DFT results

Compound & Symmetry & System & Functional & Remark & Result \\
\hline
HfTiS$_4$ & P$\bar{6}$m2 & - & HSE06+D3(BJ) & - & minimum optical phonon frequency ω$_{min}$ at the Γ point (imaginary modes negative) 30.89 cm^-1 \\
GaBiO4 & Cmmm & - & MACE-MPA-0 (machine-learned potential) & - & minimum optical phonon frequency ω$_{min}$ at the Γ point (imaginary modes negative) 116.2 cm^-1 \\
MgGeF6 & Fm-3m & on the lattice of MgTiF6 & SOGGA & - & minimum optical phonon frequency ω$_{min}$ at the Γ point (imaginary modes negative) 40.04 cm^-1; orientationally averaged electronic relative permittivity ε$_r$,∞ 1.927; directionally averaged long-wavelength refractive index 1.388; double refraction (n$_e$ − n$_o$) 0.000 \\
NiNb$_2$Si$_2$ & Immm & - & PBEsol & - & minimum optical phonon frequency ω$_{min}$ at the Γ point (imaginary modes negative) 122.2 cm^-1; λ$_e$-ph 0.179; electronic mean free path at T = 300 K 11.40 nm \\
ZnPb3O4 & Pmm2 & - & rVV10 & - & minimum optical phonon frequency ω$_{min}$ at the Γ point (imaginary modes negative) 49.65 cm^-1 \\
Cd$_2$SiO$_4$ & I4/mmm & - & HSE06 & - & minimum optical phonon frequency ω$_{min}$ at the Γ point (imaginary modes negative) 97.98 cm^-1 \\
RbLiCu2Br4 & I222 & - & PBEsol & - & minimum optical phonon frequency ω$_{min}$ at the Γ point (imaginary modes negative) 24.77 cm^-1; orientationally averaged electronic relative permittivity ε$_r$,∞ 3.532; directionally averaged long-wavelength refractive index 1.879 \\
Y3Au2Ga & P4/mmm & +0.75% uniaxial strain along [100] & r2SCAN & - & minimum optical phonon frequency ω$_{min}$ at the Γ point (imaginary modes negative) 44.90 cm^-1 \\
ScGaK$_2$O$_4$ & P2/m & - & MACE-MPA-0 (machine-learned potential) & - & minimum optical phonon frequency ω$_{min}$ at the Γ point (imaginary modes negative) 97.83 cm^-1 \\
SiTe & Cmc21 & -3% biaxial strain in the (010) plane, other dimensions held & PET-OMAD-S+D3(BJ) (machine-learned potential) & doubtful: it relaxed to a cell whose proportions differ from the given one's by over 8% & minimum optical phonon frequency ω$_{min}$ at the Γ point (imaginary modes negative) 72.80 cm^-1 \\
Ti$_3$TaC$_2$N$_2$ & P4/mmm & - & GFN1-xTB (tight binding) & - & minimum optical phonon frequency ω$_{min}$ at the Γ point (imaginary modes negative) 171.0 cm^-1 \\
Zn$_4$CdMgTe$_6$ & P3m1 & - & r2SCAN & - & minimum optical phonon frequency ω$_{min}$ at the Γ point (imaginary modes negative) 21.71 cm^-1; average lattice thermal conductivity at 300 K 6.403 W/(m K); basal-plane (⊥ c) lattice thermal conductivity at T = 300 K 7.323 W/(m K); average lattice thermal conductivity of the isotopically pure crystal at 300 K 6.596 W/(m K) \\